Calculated properties

Within PET-OMat-S (machine-learned potential), neutral antisite Al on the P sublattice (AlP) in Ga2Al3PAs4 (#160) (70-atom supercell, elemental reference states) is found to have a defect formation energy of 2.67 eV.

Within LDA, P on the S site (PS) in Pb2CdS2Se (#139) (5.56% P doping) is found to have a calculated gap between the highest occupied and lowest unoccupied levels of 0.000 eV.